GaN in P63mc, ordered alloy with Cd on 1 of 8 Ga sites, wurtzite structure, neutral Ga7CdN8 cell of symmetry P3m1, in shear on (10-10) along [-12-10], other stresses relaxed
functional: r²SCAN
remark: run without spin, though a magnetic state lies lower at the highest stress
Ga-N bond length (most elongated bond of this type) under a shear strain of 0%: 1.969 Å
Ga-N bond length (most elongated bond of this type) under a shear strain of 1.4%: 1.973 Å
Ga-N bond length (most elongated bond of this type) under a shear strain of 3.5%: 1.980 Å
Ga-N bond length (most elongated bond of this type) under a shear strain of 7%: 1.991 Å
Ga-N bond length (most elongated bond of this type) under a shear strain of 10.5%: 2.002 Å
Ga-N bond length (most elongated bond of this type) under a shear strain of 14%: 2.015 Å

BaNi2Ge2 in I4/mmm, no. 139, cell and coordinates from the r²SCAN meta-GGA
functional: HSE
ρ₀λ product along a (constant mean free path approximation): 11.1 ×10⁻¹⁶ Ω m²
ρ₀λ product along c (constant mean free path approximation): 27.1 ×10⁻¹⁶ Ω m²
product of bulk resistivity and electron mean free path ρ_0λ (constant λ, conductivity averaged over directions): 13.9 ×10⁻¹⁶ Ω m²

InGaZnO4 in a low-density amorphous state at 4.75 g/cm³, O atom (of those within 4 Å) whose 1s level changes most at an O vacancy (charge +2)
functional: r²SCAN
remark: such values missed their lab check; a learned potential made the glass; some sites aren't minima in HSE06; some sites include a lasting rearrangement of the glass
3-site mean of the magnitude of C_Q = eQV_zz/h for O-17 bound to 3 In and 1 Zn: 3.61 MHz
4-site mean of the magnitude of C_Q = eQV_zz/h for O-17 bound to 1 In and 2 Ga: 5.82 MHz
size of the quadrupole coupling C_Q of ¹⁷O (mean over the 5 sites where it's bonded to 1 In, 1 Ga and 1 Zn): 5.35 MHz

gaseous InMe(NMe2)⁺, singlet, cation of: (dimethylamido)(methyl)indium
functional: ωB97X-D3(BJ)
vibrational zero-point energy: 3.227 eV

bare, unpassivated (110) NiAl, P atom (bonded to 3 Cl, and to Ni of the surface) of intact adsorbed PCl3, coverage 1.08 × 10¹⁴ cm⁻²
functional: r²SCAN ΔSCF on r²SCAN+rVV10 geometries
remark: not checked against measurements; at best metastable, as a reacted form is lower
phosphorus 2p3/2 core-electron binding energy shift (ΔCEBE) from P bonded to 3 Cl in gaseous PCl3, after addition of the work function of the surface without adsorbate: -2.86 eV
initial-state P 2p3/2 binding energy shift (vs. P bound to 3 Cl in gaseous PCl3, work function of the adsorbate-free surface added): 0.71 eV
screening contribution to the P 2p3/2 binding energy shift with respect to P bound to 3 Cl in gaseous PCl3, with the work function of the adsorbate-free surface added: -3.57 eV

gas-phase reaction TeH(OH) → Te + H2O
functional: transition-state theory on ωB97M(2)//PBE0-D3(BJ)
remark: not checked against measurements; the products need a change of spin
log10 of the HPL rate constant k∞ in s⁻¹ at 200 °C: -5.9
log10 of the HPL rate constant k∞ in s⁻¹ at 300 °C: -2.6
log10 of the HPL rate constant k∞ in s⁻¹ at 400 °C: -0.3

gaseous InFBr2, name: dibromofluoroindium
functional: B2GP-PLYP-D3(BJ)//ωB97X-D3(BJ)
remark: not checked against measurements
vertical ionization potential: 11.17 eV
adiabatic ionisation potential (AIP): 10.60 eV
vertical electron affinity (VEA): 1.30 eV
electron affinity (adiabatic): 2.42 eV
negative-ion vertical detachment energy: 3.39 eV

amorphous SiO2 surface carrying 4.1 × 10¹⁴ OH/cm², band of the C-C stretch of CH bonded to two C (mixed with the bend of CH bonded to two C; the highest in wavenumber of 4 such; 2 modes per cell) at the reacting site after the step O-H* + SiPh(OMe)3 → O-SiPh(OMe)2* + MeOH, in-plane cell area of 1.5 nm²
functional: r²SCAN+rVV10
remark: not checked against measurements; one small patch, and a learned potential made the glass; the product may have lower forms
out-of-plane IR intensity per cell: 0.7 km/mol

bare Co(0001), reaction H2 → H* + H* (dissociative adsorption), 0.84 nm² cell
functional: r²SCAN+rVV10
remark: not checked against measurements
adsorption energy of the reactant before it reacts (negative values mean binding): -0.33 eV
energy of the product relative to the separated reactants: -1.28 eV

tetragonal (P42/nmc) Hf0.5Zr0.5O2 with Gd on 12.5% of the cation sites and compensating vacancies on 3.12% of the O sites, clamped to the polar phase's (111) plane at -2% biaxial strain, in its own lowest orientation, one quasi-random Hf14Zr14Gd4O62 cell
functional: r²SCAN+rVV10
remark: the tetragonal cell is distorted, and is tetragonal only on average; nearer to cubic than to tetragonal
ECN(O): 3.5
mean bond length around O: 2.162 Å

Cu substituting for Al at the (101)[010] symmetric tilt grain boundary in θ-CuAl2, substituting for Al 2.4 Å from the boundary plane, one antisite atom per 0.92 nm²
functional: r²SCAN
remark: not checked against measurements; a lower structure of the clean boundary exists
solute binding energy relative to a substitutional site in bulk CuAl2, negative if bound: -0.16 eV

cyclo[C(CH2CH3)CH2CH2CH2CH] adsorbed on Rh(211)
functional: rev-vdW-DF2
remark: this method missed its lab check
chemisorption or physisorption energy (negative if bound): -2.04 eV
E_form using CH4 gas and H2 gas as references: 3.85 eV

Cu in Fm-3m, randomly placed Ru atoms on Cu sites, 2.9 per 100 lattice sites
functional: GGA-PBEsol
RMS atomic displacement from lattice sites: 0.02 Å
largest principal strain against the perfect crystal at equal volume (in any cell, uncertain by up to 2 points): 0.9 %

a-In–Ga–Zn–O with cation ratio In:Ga:Zn = 2:1:2, In atom (bonded to 6 O; 2.67 Å from the defect) at interstitial H (charge +1; as a hydroxyl; nearest metals In at 2.6 Å, In at 2.7 Å, Zn at 2.7 Å, Zn at 2.8 Å and Zn at 3.0 Å)
functional: HSE06 on r²SCAN geometries
remark: such values missed their lab check, which had only other elements; a learned potential made the glass
QCC C_Q for In-115: 150 MHz

a-In–Ga–Zn–O with cation ratio In:Ga:Zn = 1:3:6, O atom (bonded to 1 Ga and 3 Zn; 3.48 Å from the defect) at an O vacancy (charge 0; the missing O was bonded to 1 In, 1 Ga and 1 Zn; nearest metals Ga at 1.7 Å, In at 1.8 Å, Zn at 2.5 Å, Zn at 3.3 Å and Zn at 3.5 Å)
functional: HSE06 on r²SCAN geometries
remark: such values missed their lab check; a learned potential made the glass
C_Q(¹⁷O): -2.74 MHz

Si(111) covered by 1 ML H (one per top Si atom), etch step (*Si)SiF3 + F2(g) → *SiF + SiF4(g) (F2 breaking the last Si-Si back bond; once the site has reacted with 2 HF), surface area of 1.15 nm² per cell
functional: r²SCAN+rVV10
ZPE correction to the reaction energy (separated reactants → separated products): 0.06 eV

gaseous HNMe2, name: dimethylamine
functional: ωB97X-D3(BJ)
shortest carbon–hydrogen bond length: 1.092 Å
greatest internuclear distance among the carbon–hydrogen bonds: 1.103 Å
C-N bond distance: 1.454 Å
N-H bond distance: 1.012 Å

clean Mo(110) surface, Ta atom (in C8H24N4Ta; bonded to 4 N, and to 2 Mo of the surface) of reacted Ta(NMe2)5 (split into C8H24N4Ta (on Mo) and C2H6N (on Mo)), coverage 0.89 × 10¹⁴ cm⁻²
functional: r²SCAN+rVV10
remark: other products may be lower
minimum Ta–N bond length: 2.05 Å
Ta-N bond length (max): 2.35 Å
closest Ta–Mo contact distance to the surface: 2.87 Å
d_max(Ta–Mo) to the surface: 3.50 Å
Δz above the uppermost heavy atom of the adsorbate-free surface: 2.6 Å

rutile modification of TiO2, (101) film at +3% biaxial strain, space group P1, the ideal rutile cell's axes
functional: GGA-PBEsol
remark: the same calculation in r2SCAN+rVV10 missed its lab check; r2SCAN+rVV10 missed a lab check of how strain shifts anatase's soft mode; undoped rutile TiO2 comes out much too soft
soft TO mode frequency for E ∥ a: 96 cm⁻¹
frequency of the soft mode polarized along b: 87 cm⁻¹
soft-mode frequency along the c axis: 96 cm⁻¹
soft-mode dielectric strength normalised to the sum over all polar phonons (E ∥ a): 0.56
soft-mode dielectric strength normalised to the sum over all polar phonons (E ∥ b): 0.14
soft-mode fraction of the ionic dielectric constant along c: 0.56

the gas-phase dissociation 2-C4F8 → CF3CFCFCF2 + F, parent molecule: (E)-octafluoro-2-butene
functional: r²SCAN-D4//ωB97X-D3(BJ)
remark: not checked against measurements
energy required to break the bond at T = 0 K: 4.63 eV

Gd-doped wurtzite GaN with Gd on 33.3% of cation sites, (0001) film, ε_xx = ε_yy = +1%, single SQS cell (Ga32Gd16N48), single ferroelectric domain
functional: LDA
remark: the same calculation in r2SCAN+rVV10 missed its lab check
effective d33 of a film clamped by its substrate, along the film normal: 8.85 pm/V

single Al adatom on a clean TiN(111) slab terminated by Ti
functional: transition-state theory on RPBE with rev-vdW-DF2's prefactor
remark: the same calculation in r2SCAN+rVV10 missed its lab check on barriers; the program warned about an electronic state; the slab's magnetism may be an artefact
site-to-site jump frequency per path along the easiest direction at 25 °C: 6.5e+09 s⁻¹
site-to-site jump frequency per path along the easiest direction at 100 °C: 2.4e+10 s⁻¹
site-to-site jump frequency per path along the easiest direction at 250 °C: 1e+11 s⁻¹

OSiO adsorbed on Si-terminated tetragonal MoSi2(112)
functional: rev-vdW-DF2
remark: the surface itself rearranges
Bader net charge Q_ads: -1.33 e
adsorbate-induced work function change, one adsorbate per 1.24 nm²: 0.23 eV
highest-frequency harmonic mode of the adsorbate: 918 cm⁻¹

gaseous ZnBr2, 10 Pa in N2 diluent (100 Pa)
functional: unimolecular rate theory on ωB97M(2)//PBE0-D3(BJ)
remark: the same calculation in ωB97M-V missed its lab check on main-group rates
log10 of the upper limit to the total single-step unimolecular decomposition rate in s⁻¹ at 100 °C: -40.7
log10 of the upper limit to the total single-step unimolecular decomposition rate in s⁻¹ at 200 °C: -29.8
log10 of the upper limit to the total single-step unimolecular decomposition rate in s⁻¹ at 300 °C: -22.8
log10 of the upper limit to the total single-step unimolecular decomposition rate in s⁻¹ at 400 °C: -17.9

Ru (ruthenium) in P63/mmc, no. 194, N hopping between interstitial positions, highest-energy TS for 3D migration, N neighbors: 3 Ru
functional: r²SCAN
energy ħω of the lower of the two N modes transverse to the diffusion path (frozen lattice): 92 meV
vibrational quantum of N for the higher of two modes orthogonal to the reaction coordinate (rigid host): 96 meV

m-ZrO2(-111) fluorinated to 18.0 F per nm², ligand transfer F* + TiCl4 → Cl* + TiFCl3, which hands Cl to a top Zr atom (originally bonded to 5 F and 3 O), surface area of 1.33 nm² per cell
functional: ωB97M-V//r²SCAN+rVV10
remark: not checked against measurements; other bonds change too; the product has a lower form; the starting site has a lower form; the surface is metastable, as it has a lower form
energy of reaction between the separated reactants and the separated products: 0.94 eV
product desorption energy: 1.51 eV

H⁻ production by DEA to gas-phase AlHFCl with AlFCl as the neutral fragment
functional: r²SCAN-D4//ωB97X-D3(BJ)
remark: not checked against measurements
E_th (thermochemical, 0 K): 2.74 eV

a-In–Ga–Zn–O with cation ratio In:Ga:Zn = 5:1:3, Zn atom (bonded to 4 O; 2.90 Å from the defect) at an O vacancy (charge +2; the missing O was bonded to 3 In; nearest metals In at 2.3 Å, In at 2.6 Å, In at 2.6 Å, Zn at 2.9 Å and In at 2.9 Å)
functional: HSE06 on r²SCAN geometries
remark: such values missed their lab check; a learned potential made the glass
QCC C_Q for Zn-67: 42.0 MHz

splitting of surface-bound SiH2SiH2 into 2 surface-bound SiH2 fragments on silicon-terminated NbSi2(10-12)
functional: rev-vdW-DF2
remark: not checked against measurements; an adsorbate has partly split
reaction energy at infinite separation of the adsorbed species: -0.11 eV

clean W(110) surface, reaction Hf(NMe2)4 → C8H23HfN4* + H* (by C-H scission; Hf(NMe2)4 = tetrakis(dimethylamido)hafnium) at a full inhibitor layer of aniline (bound by aniline → C6H6N* + ½ H2; 2.0 per nm²), A = 1.48 nm² per cell
functional: optB88-vdW//r²SCAN+rVV10
remark: not checked against measurements
E_TS relative to the separated reactants: -0.45 eV
ΔE_TS = E_TS(with inhibitor) − E_TS(without inhibitor), best site on each surface: 2.47 eV
E(adsorbed products) − E(separated reactants): -1.29 eV

aqueous cleavage of the Si-O bond of Si(CH2Cl)(OH)2-OSiH3 (a cluster model of a low-k film or a silane's monolayer) by water, neat H₂O, associative path, 3 added explicit H₂O
functional: PBE0-D3(BJ)/SMD//B3LYP-D4
remark: this method missed its lab check
overall free-energy barrier ΔG‡ (25 °C, largest climb from the reactants or any earlier minimum): 85.7 kJ mol⁻¹
per-bond log10 TST rate (rate in s⁻¹) in water alone at T = 25 °C: -2.2

(100) face of β-ZrF4, reaction Zr* + F* + HNMe2(g) → Zr(NMe2)* + HF(g) at a top Zr atom (originally bonded to 6 F), surface area of 1.54 nm² per cell
functional: HSE06-D3(BJ)//r²SCAN+rVV10
remark: not checked against measurements
ligand uptake energy (negative = exothermic): 0.56 eV